Calculated properties

GaAl2Sb2As (Imm2), +1.5% biaxial strain in (001), no Poisson relaxation / HSE06@PBE / theoretical lowest direct band-gap energy E_dir: 1.073 eV